First-principles data

Calculations on ZrAlGe (space group Cmcm) with r²SCAN yield a colour parameter L* of 78, an a* of -2, a colour coordinate b* of 0.00 and a CIELAB chroma C* of 2.
Calculations on Ga₂Cu₃Ba (space group Cmcm) with r²SCAN yield a colour parameter L* of 78, an a* of 2, a colour coordinate b* of 3 and a CIELAB chroma C* of 4.
With r²SCAN, we obtain for Cu2Au3Zn2 (space group C2/m) a colour parameter L* of 88, an a* of 3, a colour coordinate b* of 12 and a CIELAB chroma C* of 12.
With r²SCAN, we obtain for Ni₂Y₅Se₂ (space group Cmce) a colour parameter L* of 70, an a* of 3, a colour coordinate b* of 4 and a CIELAB chroma C* of 5.